thermal ALD of Rh on Rh(111) using Rh(CH2CHCH2)(CO)2 and HCOOH, doses: 10 Pa for 2 s then 100 Pa for 10 s, with 5 s purges by a mean-field microkinetic model on rev-vdW-DF2 (worse than guessing on published processes) (remark: this model missed its lab check; the model has no sink for the precursor's carbon, so any that stays limits growth; by-products leave only because the model's crowding weakens their binding; unlimited, CVD-like growth from an endless supply of gas, with solid C favoured) -> net Rh gain per ALD cycle at a substrate temperature of 300 °C 13 atoms/nm², net Rh gain per ALD cycle at a substrate temperature of 400 °C 300 atoms/nm²
thermal ALD of RhSi on Si-terminated MnP-type RhSi(011) (axes b < a < c) from Rh(acac)3, then SiH2Cl2, doses: 10 Pa for 2 s then 100 Pa for 10 s, with 5 s purges, acac: acetylacetonate by a mean-field microkinetic model on RPBE//rev-vdW-DF2 (worse than guessing on published processes) (remark: this model missed its lab check; growth from the precursor alone may be false; the model has no sink for the precursor's carbon, so any that stays limits growth; some by-products' volatility is assumed; no growth of RhSi; that may be false, as this functional puts deposition too far uphill) -> net Rh gain per ALD cycle at a substrate temperature of 100 °C 0.00 atoms/nm², net Si gain per ALD cycle at a substrate temperature of 100 °C 0.00 atoms/nm², net Rh gain per ALD cycle at a substrate temperature of 200 °C 0.00 atoms/nm², net Si gain per ALD cycle at a substrate temperature of 200 °C 0.00 atoms/nm², net Rh gain per ALD cycle at a substrate temperature of 300 °C 0.00 atoms/nm², net Si gain per ALD cycle at a substrate temperature of 300 °C 0.00 atoms/nm²